Calculations on Sr₇Bi₂F₁₀ in I4/mmm with r2SCAN, from the optical spectrum yield a Drude plasma frequency of 3.41 eV.

With Kwant, on bands from HSE06 with spin-orbit coupling, we obtain for ordered In₀.₁₂₅Ga₀.₈₇₅N in Cm a peak forward tunneling current density of -3.8 log₁₀ of A/cm², a zero-bias tunnelling resistance-area product R0A of 1.9 log₁₀ of Ω cm² and a tunnelling current density under 0.3 V reverse bias of -0.8 log₁₀ of A/cm².

Calculations on ZrTiNb₃In in P4mm with r2SCAN with the coupling to phonons yield a linear specific heat coefficient at the r2SCAN level of 32.96 mJ/(mol K²).

With r2SCAN meta-GGA, we obtain for GaS in Pnma (carriers: holes, per-atom: 0.1) a r2SCAN Tc for p-type doping of 0.1 holes per atom of 0.0 K, a superconducting Tc from an anisotropic r2SCAN calculation at a hole concentration of 0.1 per atom of 0.0 K, an e-ph coupling parameter for 0.1 doped holes per atom using the r²SCAN functional of 0.24 and a logarithmic average phonon frequency ω_log at 0.1 holes per atom in r2SCAN of 17.0 meV.

Calculations on Ca2Y4Te5Cl2 in R-3m with r2SCAN+rVV10 yield a lowest principal plasma energy of 0.13 eV, an Ep,mid/Ep,max of the three principal plasma energies of 1, a solar absorptance of a flat surface of 55 %, a light transmittance τv of a layer of thickness 200 nm under daylight illumination of 5 %, a localised surface plasmon Q factor (−ε1/ε2) for 555 nm light of 0.00 and a spectral reflectance at 555 nm of 13 %.

Calculations on Sc₂ZnC₂ in I4/mmm with r2SCAN meta-GGA yield a bulk modulus of 127 GPa.

With r2SCAN meta-GGA, we obtain for Ca4Ti5N9 in C2/m a V/N of 11.8 A^3/atom.

Calculations on MnCrNbO₆ in P312 (gap: HSE06, wavelength: 193, thickness: 500) with r2SCAN with independent particles and HSE06's gap yield a spread of the absorption onset energy E_onset between polarisations of 0.00 eV, an absorption coefficient at 193 nm of 119.79 per μm, a theoretical maximum solar cell efficiency for a film 500 nm thick of 9.1 % and an independent-particle electronic dielectric constant of 6.98.

Calculations on TiVO₃ in Pna2₁ with r2SCAN+U yield a V/N of 11.1 A^3/atom.

Calculations on Fe₂CoRh in P4/mmm with G₀W₀@PBEsol yield a τe at 2 eV (G₀W₀, PBEsol starting point) of 2.0 fs, an electron inelastic mean free path at 2 eV (G0W0 on top of PBEsol) of 1.4 nm, an electron inelastic mean free path at 5 eV (G0W0 on top of PBEsol) of 1.1 nm, a PBEsol+G0W0 quasiparticle lifetime of holes 2 eV below the Fermi level of 5.1 fs, a hole IMFP at 2 eV from PBEsol-based G0W0 of 0.9 nm and a majority-to-minority electron IMFP ratio λ↑/λ↓ at 2 eV from G₀W₀ with a PBEsol starting point of 22.5.

Calculations on Cu₁₃Mg₆Co₃RhSb₃O₂₆ in C2 with r2SCAN+U yield a magnetic moment of 0.00 μB per atom.

With r2SCAN meta-GGA, we obtain for Na₂Zn₂SiS₅ in P2₁ a shear modulus of 17 GPa and a modulus of elasticity of 46 GPa.

With r2SCAN, from the Fermi surface, we obtain for HgCd4O5 in I4/m a direction-averaged plasma frequency of 1.08 eV.

With GGA-PBEsol, we obtain for the (201) surface of Zr2Rh2GeTe in P-4m2 (remark: may be polar) a specific surface energy of 1.78 J m⁻².

Calculations on orthorhombic kappa-Ga₂O₃ with r2SCAN meta-GGA yield a high-frequency dielectric constant of 3.88, a frequency of the lowest Γ-point optical mode of 78 1/cm, a highest zone-centre phonon wavenumber with the longitudinal-optical (LO) correction of 778 1/cm and an average frequency of the IR-active modes of 145 1/cm. Experiment gives Ga2O3 (β, C2/m) an electronic permittivity of 3.57.

With HSE06 hybrid DFT, we obtain for YScNi₂Sb₂ in P4̄m2 a computed direct band gap of 0.39 eV.

Calculations on Tb₄HfAl₁₅ in R3̄m with r2SCAN meta-GGA yield a bulk modulus of 87 GPa.

With r2SCAN meta-GGA, we obtain for Be₂Ga₂O₅ in Ima2 a piezoelectric d coefficient for hydrostatic loading of 5.1 pC/N, a minimum principal piezoelectric strain coefficient for a field along the polar axis of -1.9 pC/N, a largest shear component of the piezoelectric tensor dij of 39.1 pC/N and a largest squared coupling factor of the thickness-shear mode of 30.1 %.

With r2SCAN meta-GGA, we obtain for TlLa2NbMo2O12 in P4/nbm a V/N of 14.9 A^3/atom.

Calculations on a (120) slab of BeGeP₂ in Pna2₁ with r2SCAN meta-GGA yield a valence band maximum below the vacuum level of 5.33 eV.

With HSE06 hybrid DFT, we obtain for AlSi₄C₄N in Pmc2₁ an electron complexity factor (HSE06) of 2.2, a me* (HSE06, lightest direction) of 0.26 m0, a me* (HSE06, heaviest direction) of 2.68 m0, a HSE06 minimum direct CB1–CB2 splitting near the CBM of 0.24 eV, an assured n-type complexity factor calculated with the HSE06 hybrid functional of 2.2 and an assured DOS mass md* for electrons from HSE06 of 0.77 m0.

With r2SCAN+U, with HSE06's ε∞, we obtain for FeTi6SbO16 in P2 a total (electronic + ionic) dielectric constant of 41.2.

With r2SCAN meta-GGA, we obtain for a (0001) slab of PbSb2O6-type SrSb₂O₆ in P3̄1m (remark: may be polar) a specific surface energy of 2.20 J m⁻².

Calculations on ZnGaAlGeAs₄ in I4̄ (wavelength: 630, thickness: 500, diameter: 5, bias: 0, gap: HSE06, bands: semilocal) with AMSET (on r2SCAN's bands) yield a photodiode electron mobility μn of 1182.2 cm² V⁻¹ s⁻¹ and a μh (photodiode) of 354.0 cm² V⁻¹ s⁻¹.

Calculations on MgAs₄ in P4₁2₁2 with r2SCAN meta-GGA yield a D_calc of 4.58 g/cm^3 and an atomisation energy per atom of 2.94 eV/atom. When it is measured, the density is 4.62 g/cm³.

With r2SCAN meta-GGA, we obtain for Ba₂Pb₃O₈ in C2/m (temperature: 300) a LTC in the direction of easiest heat flow at room temperature from the phonon Boltzmann equation at the r2SCAN level of 5.45 W m-1 K-1, a lattice contribution to the thermal conductivity at room temperature (directional average, single isotope per element, r2SCAN + BTE) of 4.57 W m-1 K-1, a relative weight of four-phonon processes in the scattering of heat-conducting phonons at room temperature (r2SCAN Boltzmann transport) of 4.3 %, a mean free path above which phonons carry half of the heat at room temperature (Boltzmann transport, r²SCAN) of 59.8 nm, a r2SCAN phonon thermal conductivity in the a direction at room temperature from Boltzmann transport theory of 3.91 W m-1 K-1 and a lattice thermal conductivity along the b axis at room temperature (BTE, r2SCAN) of 4.47 W m-1 K-1.

With r2SCAN meta-GGA, we obtain for La₄NiI₃ in P6̄m2 a D_calc of 6.44 g/cm^3, an atomisation energy per atom of 3.99 eV/atom and a Fermi-level density of states of 0.48 per eV per atom.

With r2SCAN meta-GGA, we obtain for MoRuGe in F4̄3m a D_calc of 8.94 g/cm^3, a decomposition energy ΔEd (compound minus competing phases) of 47 meV atom⁻¹ and an atomisation energy per atom of 5.41 eV/atom.

Calculations on CoRu₃Ga₄ in Im3̄m with Meep, on r2SCAN yield an ER of the wire-grid polarizer (WGP) at 365 nm of 24.7 dB and an optical transmission through the wire-grid polarizer (WGP) at 365 nm of 65 %.

Calculations on Mg₃WO₂(OH)₂S₂ in P3m1 with r2SCAN+rVV10 yield a D_calc of 4.75 g/cm^3, a decomposition energy ΔEd (compound minus competing phases) of 38 meV atom⁻¹ and an atomisation energy per atom of 5.00 eV/atom.

With r2SCAN meta-GGA, we obtain for Sc₆Fe₁₇Ga₆As in Fm3̄m an enthalpy of formation of -0.25 eV/atom.

With HSE06 hybrid DFT, we obtain for YBiSb₂O₈ in P2/c a computed direct band gap of 4.29 eV.